Compound  Space group  Case  Method  Substitution energy [eV]
pyrochlore La2Ti2O7  Fd-3m  Sb substituting for Ti, 1 in 8  PET-OMat-S (machine-learned potential)  4.7